Calculated properties

formula & space group & case & method & remark & result \\
\hline
NiFe3 & R-3m, #166 & (0001) surface plane, 4.0 Å film & r2SCAN & - & mean nearest-neighbour distance 2.323 Å; distance between the top and bottom atomic planes of the slab 3.191 Å; shortest nearest-neighbor distance 2.282 Å \\
SnZrHf & P-62m, #189 & (10-10) surface plane, 20.0 Å film & HISS & - & work function Φ 3.86 eV \\
Sn5Ge2Si5 & P3m1, #156 & P_Si center (site 5 of 5), 1 in 15 & PBEsol & - & near-Fermi-level density of states (DOS, window half-width ≈ 0.4 eV) 0.150 states/eV per atom \\
B1 InAs & - & S_As center, 1 in 16 & HSE06 & doubtful & near-Fermi-level density of states (DOS, window half-width ≈ 0.4 eV) 0.436 states/eV per atom \\
Zn2CdSe3 & I-4m2, #119 & Cd_i^0 center, 30-atom cell, from the pure elements & LDA & doubtful: it includes the strain energy of another functional's geometry & ΔEf 2.07 eV \\
SnSi3C & Cm, #8 & Vac_Si^0 center (site 4 of 6), 30-atom cell & TM & doubtful: the cells may differ in a second way, such as a distortion that only some of them made, so their differences needn't come from the stated change & near-Fermi-level density of states (DOS, window half-width ≈ 0.4 eV) 0.160 states/eV per atom \\
CuAl2Se4 & P-42m & neutral Se vacancy, 28-atom cell & r2SCAN & - & average outward relaxation of the first-neighbor shell around the defect 0.670 Å; largest host-atom relaxation distance 0.748 Å \\
ZrPd2Si2 & I4/mmm, #139 & - & AM05 & - & near-Fermi-level density of states (DOS, window half-width ≈ 0.4 eV) 0.512 states/eV per atom \\
ZnSn2 & I4/mcm & Ga substituting for Zn, 1 in 8 & optPBE-vdW & - & substitutional energy 0.06 eV \\
Cu3NiSc4 & P4/mmm, #123 & Vac_Ni^0 center, 32-atom cell, from the pure elements & HSE06 & doubtful: it includes the strain energy of another functional's geometry & ΔEf 1.44 eV \\
Sn2Si4C3Ge3 & Pm, #6 & Vac_Si^0 center (site 3 of 4), 24-atom cell, from the pure elements & r2SCAN & - & ΔEf -0.03 eV \\
NiIrGe2 & Pmc2_1, #26 & - & TM & - & near-Fermi-level density of states (DOS, window half-width ≈ 0.4 eV) 0.322 states/eV per atom \\
NiFeTi4 & P4/mmm, #123 & (101) surface plane, 11.3 Å film & r2SCAN & - & near-Fermi-level density of states (DOS, window half-width ≈ 0.2 eV) 0.961 states/eV per atom \\
HfTiTa2Ge2 & I4mm & Sc substituting for Ta, 1 in 10 & HSE06 & - & substitutional energy 0.54 eV \\
Zn3NbTi2 & P4/mmm, #123 & (110) surface plane, 6.0 Å film & PBEsol & - & surface formation energy 2.06 J m⁻² \\
Sc3Fe4Ge2Si2 & Immm & - & r2SCAN & not the ground state & unit cell dimension a 3.926 Å; b-axis lattice constant 6.678 Å; cell length c 12.82 Å \\
HfMnF6 & R-3, #148 & - & PBEsol+U & - & CBM effective mass 0.54 m₀ \\
IrRu5Nb4 & P-1, #2 & (001) surface plane, 12.2 Å film & PBEsol & - & surface formation energy 2.93 J m⁻² \\
CoPS & Pmn2_1, #31 & (010) surface plane, 4.4 Å film & r2SCAN & - & surface formation energy 1.62 J m⁻² \\
HgBeS2 & Pmn2_1, #31 & (100) surface plane, 5.5 Å film & LDA & doubtful: it includes the strain energy of another functional's geometry & surface formation energy 0.61 J m⁻² \\
Pt3Ga & I4/mcm & - & r2SCAN & - & near-Fermi-level density of states (DOS, window half-width ≈ 0.2 eV) 0.512 states/eV per atom \\
Al9Pd2Ba & P6/mmm, #191 & Ni_Pd center, 1 in 4 & PBEsol & - & near-Fermi-level density of states (DOS, window half-width ≈ 0.4 eV) 0.351 states/eV per atom \\
Cu3Ta4 & P6/mmm, #191 & Vac_Ta^0 center (14-fold site), 28-atom cell & PBEsol & - & near-Fermi-level density of states (DOS, window half-width ≈ 0.4 eV) 0.813 states/eV per atom \\
Sr2Cu3ZnSn4 & C222 & In substituting for Sn (site 1 of 3), 1 in 12 & PBEsol & - & near-Fermi-level density of states (DOS, window half-width ≈ 0.4 eV) 0.354 states/eV per atom \\
Ag4Pt5Ti3 & Cm, #8 & - & EAM (force field) & - & G_VRH 38.31 GPa; Young's modulus E in the Hill approximation 105.9 GPa; maximum zone-centre phonon frequency ω_max of the modelled cell 265.5 cm-1; ΔE_mix vs. Cmmm Pt2Ag and Cmmm Ti2Ag 33.14 meV atom⁻¹; Poisson's ratio (Hill) 0.383; longitudinal wave velocity of the polycrystalline aggregate 3.879 km/s \\
TaZrAlO6 & P4_2nm, #102 & - & GAM & - & theoretical widest DOS gap near the Fermi level EF 2.848 eV; theoretical energy separation between the highest filled and lowest empty states 2.848 eV \\
Ir3V2Mg & P4/mmm, #123 & - & PBEsol & - & frequency of the lowest Γ-point optical mode (negative values denote imaginary frequencies) 74.30 cm-1 \\
Ga3Fe5 & Cmmm, #65 & Ru_Fe center (site 1 of 3), 5% Ru & r2SCAN & - & near-Fermi-level density of states (DOS, window half-width ≈ 0.4 eV) 0.504 states/eV per atom; spin polarisation of the electronic states near the Fermi level -32.60 %; net spin magnetic moment per cell 50.93 μB; max. atomic spin moment ms 2.821 μB \\
InNaRb2I4 & P2/m, #10 & Tl_In center, 1 in 4 & PBEsol & - & theoretical widest DOS gap near the Fermi level EF 2.628 eV; theoretical energy separation between the highest filled and lowest empty states 2.628 eV \\
CuPd6Nb & P4/mmm, #123 & Vac_Pd^0 center (next to 4 Nb and 8 Pd), 32-atom cell & r2SCAN & - & near-Fermi-level density of states (DOS, window half-width ≈ 0.4 eV) 0.671 states/eV per atom \\
ordered Ba0.25Sr0.75ZrO3 & Pm, #6 & Vac_Sr^0 center (site 1 of 3), 40-atom cell, from the pure elements & HSE06 & doubtful: it includes the strain energy of another functional's geometry & ΔEf 10.17 eV \\
ordered PtS0.5Se0.75Te0.75 & P1, #1 & Te_Pt^0 center (next to 2 S and 4 Te), 24-atom cell & r²SCAN+D3(BJ) & - & near-Fermi-level density of states (DOS, window half-width ≈ 0.4 eV) 0.277 states/eV per atom \\